* hydroxylated rutile SnO2(110), with 4.7 terminal OH and 4.7 bridging OH per nm², reaction O-H* + Ru(tmm)(CO)3 → O-Ru(CO)3(tmm·H)* (Ru(tmm)(CO)3 = tricarbonyl(trimethylenemethane)ruthenium) at a full inhibitor layer of (dimethylamino)trimethylsilane (bound by SiMe3(NMe2) + H* → SiC3H9* + C2H7N; 2.3 per nm²), less one molecule per cell,, A = 1.29 nm², P = 10 Pa: transition-state theory on r²SCAN+rVV10 (remark: not checked against measurements; sensitive to the slab's thickness; the product can fall back, so it assumes a further step that takes 1 s; with estimated vibrations) log10 of the net turnover frequency in s⁻¹ at 150 °C, neglecting competing reactions -9.2, log10 of the net turnover frequency in s⁻¹ at 250 °C, neglecting competing reactions -9.4, log10 of the net turnover frequency in s⁻¹ at 350 °C, neglecting competing reactions -10.1